Calculated properties

Q: What does HSE06 hybrid DFT give for Fe<sub>i</sub> in rutile SnO<sub>2</sub> (P4<sub>2</sub>/mnm, tetragonal) (charge state +2, 4 unpaired electrons)?
A: The distance from Fe to O (the 2 nearest O) is 1.91 Å, the stretching force constant between Fe and O (the 2 nearest O) is 12.3 eV/Å², the distance from Fe to O (the 3rd to 6th nearest O) is 2.21 Å and the stretching force constant between Fe and O (the 3rd to 6th nearest O) is 2.0 eV/Å².